Simulation summary

formula, space group, case, method, remark, surface energy σ [J/m^2]
Ni2Zn2Ge (10-10) surface, "P-3m1, no. 164", 10.2 Å thick layer, MACE-MPA-0 (machine-learned potential), -, 1.44
Mn4AlSnC2 (11-20) surface, "P-6m2, no. 187", 4.4 Å thick layer, HISS, not the ground state; doubtful: it includes the strain energy of another functional's geometry, 1.35
CoNi3Cu2 (100) surface, "Pmn2_1, no. 31", 6.2 Å thick layer, HSE03, doubtful: it includes the strain energy of another functional's geometry, 1.67
α-Li2IrO3, C2/m, "(010) surface, 12.6 Å film", DFT (LDA), doubtful: it includes the strain energy of another functional's geometry, 3.25
MgAg3ZnGa (100) surface, "P2_1/m, no. 11", 22.2 Å thick layer, DFT-r2SCAN, -, 1.01
Sr2IrAuIn4 (010) surface, "Amm2, no. 38", 6.7 Å thick layer, DFT-r2SCAN, -, 0.93
Ni2Si (010) surface, "Pmmn, no. 59", 3.8 Å thick layer, rev-vdW-DF2, doubtful: it includes the strain energy of another functional's geometry, 2.20
Y3Cu4Zn2 (110) surface, "C2/m, no. 12", 7.8 Å thick layer, DFT-r2SCAN, -, 1.31